Calculated properties

At the B3LYP-D4/C-PCM with 12 explicit outer waters level, aqueous [Cr(C2H3N3)2(H2O)4]³⁺ (octahedral, quartet, ligand bound by 2 ring N, protonated at ring N ×2; ligand, in any protonation state: 1,2,4-triazole) shows an avg. d(Cr–N_ring) of 2.042 Å, an average Cr–O_w bond distance of 1.998 Å, a number of solute–H···OH₂ hydrogen bonds to the outer waters of 9 and a number of H-bonds accepted by the solute from the outer waters of 1.